{"compound": "adsorbed SiBr on Si-terminated Mo3Si(110)", "method": "optB88-vdW//rev-vdW-DF2", "remark": "the same calculation in rev-vdW-DF2 missed its lab check", "E_form (ref. SiH4(g), HBr(g), H2(g)) [eV]": -1.49}
{"compound": "freestanding AlN thin film with (11-20) orientation and 10 cation layers derived from the wurtzite structure (P63mc)", "system": "under +2% biaxial strain, clean surfaces", "method": "one-shot HSE06 on r2SCAN+rVV10 orbitals and geometries", "remark": "not checked against measurements; the k-mesh can miss a band edge", "electron affinity E_vac − E_C (bulk E_C, avg. of both faces) [eV]": 1.52}